At the optB86b-vdW on r2SCAN geometries level, Be diffusing by the vacancy mechanism in hexagonal Ti3SiC2 (space group P6_3/mmc) (substituting for Si, as a complex with a vacant Si site) (remark: the same calculation in r2SCAN missed its lab check) shows an activation energy of diffusion at a fixed vacancy concentration of 0.84 eV.
At the RPBE on r2SCAN geometries level, Li migration by the vacancy mechanism in IrAl (space group Pm-3m) (on Ir's site, paired with a vacancy of Ir) (remark: the same calculation in r2SCAN missed its lab check; may not be converged with the cell's size; an upper bound) shows an activation energy of diffusion at a fixed vacancy concentration of 4.36 eV.
According to RPBE on r2SCAN geometries, Au diffusing by the vacancy mechanism in orthorhombic TiSi (space group Pnma) (on the Ti site, paired with a V_Ti, axes b < c < a) (remark: the same calculation in r2SCAN missed its lab check) has an activation energy of diffusion at a fixed vacancy concentration of 2.59 eV.
According to RPBE on r2SCAN geometries, In diffusing by the vacancy mechanism in trigonal Ta2C (space group P-3m1) (substituting for Ta, as a complex with a vacant Ta site) (remark: the same calculation in r2SCAN missed its lab check) has an activation energy of diffusion at a fixed vacancy concentration of 2.88 eV.
According to r²SCAN, Ge migration by the vacancy mechanism in NbC (space group Fm-3m) (on Nb's site, paired with a vacancy of Nb) (remark: this method missed its lab check) has an activation energy of diffusion at a fixed vacancy concentration of 3.99 eV.
According to RPBE on r2SCAN geometries, Bi diffusing by the vacancy mechanism in trigonal Ta2N (space group P-31m) (substituting for Ta, as a complex with a vacant Ta site) (remark: the same calculation in r2SCAN missed its lab check) has an activation energy of diffusion at a fixed vacancy concentration of 2.64 eV.
At the optB86b-vdW on r2SCAN geometries level, Ru migration by the vacancy mechanism in NbAl3 (space group I4/mmm) (starting from Ru on Al's site and a vacancy of Al, whose lowest pair has Ru moved to Nb's site) (remark: the same calculation in r2SCAN missed its lab check) shows an activation energy of diffusion at a fixed vacancy concentration of 1.10 eV.
At the r²SCAN level, Ir migration by the vacancy mechanism in TiSi2 (space group Cmcm) (on Si's site, paired with a vacancy of Si, axes a < c < b) (remark: this method missed its lab check) shows an activation energy of diffusion at a fixed vacancy concentration of 1.45 eV.
According to r²SCAN, Ti diffusing by the vacancy mechanism in cubic RuSi (space group Pm-3m) (substituting for Si, as a complex with a vacant Si site) (remark: this method missed its lab check) has an activation energy of diffusion at a fixed vacancy concentration of 4.04 eV.
At the PBEsol on r2SCAN geometries level, Au diffusing by the vacancy mechanism in cubic HfC (space group Fm-3m) (substituting for C, as a complex with a vacant C site) (remark: the same calculation in r2SCAN missed its lab check) shows an activation energy of diffusion at a fixed vacancy concentration of 3.62 eV.
At the optB86b-vdW on r2SCAN geometries level, Rh migration by the vacancy mechanism in MoP (space group P-6m2) (on P's site, paired with a vacancy of P) (remark: the same calculation in r2SCAN missed its lab check; an upper bound) shows an activation energy of diffusion at a fixed vacancy concentration of 1.53 eV.
At the r²SCAN level, Cu diffusing by the vacancy mechanism in hexagonal NbSi2 (space group P6_222) (substituting for Si, as a complex with a vacant Si site) (remark: this method missed its lab check) shows an activation energy of diffusion at a fixed vacancy concentration of 0.85 eV.
According to PBEsol on r2SCAN geometries, Ir diffusing by the vacancy mechanism in hexagonal TaN (space group P-6m2) (substituting for N, as a complex with a vacant N site) (remark: the same calculation in r2SCAN missed its lab check) has an activation energy of diffusion at a fixed vacancy concentration of 2.41 eV.
At the RPBE on r2SCAN geometries level, Ca migration by the vacancy mechanism in Nb2N (space group P-31m) (on Nb's site, paired with a vacancy of Nb) (remark: the same calculation in r2SCAN missed its lab check) shows an activation energy of diffusion at a fixed vacancy concentration of 3.06 eV.
According to r²SCAN, In migration by the vacancy mechanism in Ti2CN (space group I41/amd) (an ordered alloy, on Ti's site, paired with a vacancy of Ti) (remark: this method missed its lab check) has an activation energy of diffusion at a fixed vacancy concentration of 4.12 eV.
According to optB86b-vdW on r2SCAN geometries, Ga diffusing by the vacancy mechanism in orthorhombic IrSi (space group Pnma) (substitutional on the Si site, paired with a Si vacancy, b < a < c setting) (remark: the same calculation in r2SCAN missed its lab check) has an activation energy of diffusion at a fixed vacancy concentration of 1.01 eV.
According to PBEsol on r2SCAN geometries, Sn diffusing by the vacancy mechanism in cubic OsAl (space group Pm-3m) (substituting for Os, as a complex with a vacant Os site) (remark: the same calculation in r2SCAN missed its lab check; an upper bound) has an activation energy of diffusion at a fixed vacancy concentration of 2.95 eV.
According to RPBE on r2SCAN geometries, Mo diffusing by the vacancy mechanism in tetragonal TiAl3 (space group I4/mmm) (starting from Mo_Al + V_Al, lowest-energy pair with Mo moved to the Ti site) (remark: the same calculation in r2SCAN missed its lab check; a lower, disordered structure isn't counted; an upper bound) has an activation energy of diffusion at a fixed vacancy concentration of 0.88 eV.
At the RPBE on r2SCAN geometries level, Ni migration by the vacancy mechanism in Mo3Al (space group Pm-3n) (on Mo's site, paired with a vacancy of Mo) (remark: the same calculation in r2SCAN missed its lab check; an upper bound) shows an activation energy of diffusion at a fixed vacancy concentration of 2.24 eV.
At the PBEsol on r2SCAN geometries level, Zn migration by the vacancy mechanism in NbN (space group P-6m2) (on Nb's site, paired with a vacancy of Nb) (remark: the same calculation in r2SCAN missed its lab check) shows an activation energy of diffusion at a fixed vacancy concentration of 2.01 eV.
At the optB86b-vdW on r2SCAN geometries level, Ti diffusing by the vacancy mechanism in cubic Ni3Si (space group Pm-3m) (substituting for Ni, as a complex with a vacant Ni site) (remark: the same calculation in r2SCAN missed its lab check; an upper bound) shows an activation energy of diffusion at a fixed vacancy concentration of 0.85 eV.
At the r²SCAN level, Ge diffusing by the vacancy mechanism in hexagonal Ti2AlC (space group P6_3/mmc) (substituting for Al, as a complex with a vacant Al site) (remark: this method missed its lab check) shows an activation energy of diffusion at a fixed vacancy concentration of 0.76 eV.
At the RPBE on r2SCAN geometries level, Bi diffusing by the vacancy mechanism in trigonal W2C (space group P-31m) (substituting for W, as a complex with a vacant W site) (remark: the same calculation in r2SCAN missed its lab check) shows an activation energy of diffusion at a fixed vacancy concentration of 1.98 eV.
At the RPBE on r2SCAN geometries level, Ta diffusing by the vacancy mechanism in hexagonal HfB2 (space group P6/mmm) (substituting for Hf, as a complex with a vacant Hf site) (remark: the same calculation in r2SCAN missed its lab check; may not be converged with the cell's size) shows an activation energy of diffusion at a fixed vacancy concentration of 6.69 eV.
According to RPBE on r2SCAN geometries, Li diffusing by the vacancy mechanism in orthorhombic MoN (space group Pnma) (on the Mo site, paired with a V_Mo, axes b < c < a) (remark: the same calculation in r2SCAN missed its lab check; the perfect host can distort, which makes this less sure; a structure wasn't relaxed in its final electronic state) has an activation energy of diffusion at a fixed vacancy concentration of 2.45 eV.
At the optB86b-vdW on r2SCAN geometries level, Hf diffusing by the vacancy mechanism in hexagonal V2AlC (space group P6_3/mmc) (substituting for Al, as a complex with a vacant Al site) (remark: the same calculation in r2SCAN missed its lab check) shows an activation energy of diffusion at a fixed vacancy concentration of 0.85 eV.
According to PBEsol on r2SCAN geometries, Sn migration by the vacancy mechanism in V2N (space group P-31m) (on V's site, paired with a vacancy of V) (remark: the same calculation in r2SCAN missed its lab check) has an activation energy of diffusion at a fixed vacancy concentration of 2.29 eV.
At the r²SCAN level, Fe diffusing by the vacancy mechanism in hexagonal WC (space group P-6m2) (substituting for C, as a complex with a vacant C site) (remark: this method missed its lab check; an upper bound; a lower path may be missing) shows an activation energy of diffusion at a fixed vacancy concentration of 2.13 eV.
At the RPBE on r2SCAN geometries level, Fe migration by the vacancy mechanism in WSi2 (space group I4/mmm) (on W's site, paired with a vacancy of W) (remark: the same calculation in r2SCAN missed its lab check; may not be converged with the cell's size; an upper bound) shows an activation energy of diffusion at a fixed vacancy concentration of 6.32 eV.
At the optB86b-vdW on r2SCAN geometries level, Zr diffusing by the vacancy mechanism in cubic RuAl (space group Pm-3m) (starting from Zr_Ru + V_Ru, lowest-energy pair with Zr moved to the Al site) (remark: the same calculation in r2SCAN missed its lab check; an upper bound) shows an activation energy of diffusion at a fixed vacancy concentration of 2.09 eV.
According to RPBE on r2SCAN geometries, Pt diffusing by the vacancy mechanism in cubic AuAl2 (space group Fm-3m) (starting from Pt_Al + V_Al, lowest-energy pair with Pt moved to the Au site) (remark: the same calculation in r2SCAN missed its lab check) has an activation energy of diffusion at a fixed vacancy concentration of 0.55 eV.
According to RPBE on r2SCAN geometries, Hf diffusing by the vacancy mechanism in hexagonal Ti5Si3 (space group P6_3/mcm) (substituting for Ti, as a complex with a vacant Ti site) (remark: the same calculation in r2SCAN missed its lab check; a structure wasn't relaxed in its final electronic state) has an activation energy of diffusion at a fixed vacancy concentration of 2.71 eV.